AlN(10-10) with NH2 and H coadsorbed one per site on all first-layer Al and N atoms respectively, band of the scissor of NH2 bonded to Al (6 modes per cell) at the reacting site before the step N-H* + HfCl4 → N-HfCl3* + HCl, supercell cross-section 0.9 nm² by r2SCAN+rVV10 (remark: not checked against measurements) -> surface-normal component of the infrared intensity per cell 110 km/mol